compound  space group  case  theory  result
MoV2HfO6  R3  -  r2SCAN  lattice constant a 4.986 Å; lattice constant c 14.99 Å; density 7.291 g/cm³; mean distance to the nearest neighbour 2.019 Å; mean distance from V to its 6 nearest neighbours 2.053 Å
trirutile magnesium tantalate  -  selenium atom occupying an oxygen lattice site (site 2 of 2), 1 in 24  HSE06  lattice constant a 4.787 Å; lattice constant c 9.299 Å; mean distance from the doped site to its 3 nearest neighbours 2.461 Å; change in volume per atom 3.970 %
RuO2  Pa-3  Y substituting for Ru, 1 in 8  r2SCAN  lattice constant a 4.920 Å; mean distance from the doped site to its 6 nearest neighbours 2.219 Å; change in volume per atom 5.098 %
Ba5Ta4O15  P-3m1  Pb substituting for Ta (3-fold site), 1 in 4  r2SCAN  lattice constant a 5.822 Å; lattice constant c 12.05 Å; mean distance from the doped site to its 3 nearest neighbours 2.085 Å; change in volume per atom 2.469 %